MgSn2O5 (space group Cmcm) was studied in r²SCAN, where its effective hole mass mh* along the direction of largest mass equals 16.27 m_e, its energy separation between the highest and second-highest valence bands at the VBM k-point equals 0.35 eV, its smallest separation ΔE_min to the next band for near-edge hole states equals 0.14 eV and its abs(Ev↑ − Ev↓) equals 0.00 eV.